With optB86b-vdW, we obtain for Pd_{Au} in AuSrSi3 (space group I4mm) (biaxially strained by +0.75% in the ordered crystal's own (001) plane, 1 out of 9) an electronic DOS in a window of about ±0.4 eV centered on the Fermi energy of 0.273 states/eV per atom. Calculations on Al4NiMo (space group I4/mmm) with DFT-r2SCAN (remark: doubtful) yield an electronic DOS in a window of about ±0.4 eV centered on the Fermi energy of 0.352 states/eV per atom. Calculations on In_{Si} (site 2 of 2) in NiPtSi2 (space group Pmn21) (25% In doping) with DFT-PBEsol (remark: doubtful) yield an electronic DOS in a window of about ±0.4 eV centered on the Fermi energy of 0.369 states/eV per atom. Calculations on Zn_{Al} in C15 Al2Ca (space group Fd-3m) (1 of 16 replaced) with DFT-PBEsol yield an electronic DOS in a window of about ±0.4 eV centered on the Fermi energy of 0.526 states/eV per atom.